Computed values

| Formula | Space group | Case | Theory | Remark | Specific surface energy [J m-2] |
|---|---|---|---|---|---|
| CaBe2Ge2-type BaPt₂As₂ | - | (111)-oriented surface | r2SCAN meta-GGA | - | 0.60 |
| o-silicon phosphide | - | (011)-oriented surface | r2SCAN+rVV10 | may be polar | 0.70 |
| cubic Cd₆MnO₈ | Fm3̄m | (210)-oriented surface | r2SCAN meta-GGA | - | 1.16 |
| hexagonal boron triiodide | P6₃/m | (112̄0)-oriented surface | r2SCAN+rVV10 | - | 0.14 |
| rhombohedral SrAl₂As₂O₇ | R3̄ | (101̄1)-oriented surface | r2SCAN meta-GGA | may be polar | 0.90 |
| monoclinic Ca₂TeO₅ | C2/c | (112̄)-oriented surface | r2SCAN meta-GGA | - | 0.86 |
| monoclinic HfZr₃Se₆ | C2/m | (101̄)-oriented surface | r2SCAN meta-GGA | - | 0.43 |
| Os2Sn3 | P-4c2 | (001) surface | r2SCAN meta-GGA | - | 1.66 |
| cubic Ba₆ZrO₈ | Fm3̄m | (410)-oriented surface | r2SCAN meta-GGA | - | 0.58 |
| monoclinic Lu₆Ge₄O₁₇ | P2/c | (102̄)-oriented surface | r2SCAN meta-GGA | - | 1.16 |
| monoclinic Fe₈Co₂Ga | C2/m | (110)-oriented surface | r2SCAN meta-GGA | - | 2.49 |
| Ra3In2O5F2 | I4/mmm | (001) surface | r2SCAN meta-GGA | - | 0.26 |